{"compound": "4H-SiC", "system": "N interstitial defect next to a N interstitial defect", "method": "HSE", "remark": "the host may rearrange around N_i–N_i(+2)", "magnetic moment (q = +2) [μB]": 0}
{"compound": "HfO₂", "space_group": "Pca2₁", "system": "Zr substituting for Hf next to an O vacancy", "method": "HSE", "magnetic moment (q = +2) [μB]": 0, "magnetic moment (q = +1) [μB]": 1, "magnetic moment (q = 0) [μB]": 0, "magnetic moment (q = -1) [μB]": 1, "magnetic moment (q = -2) [μB]": 0}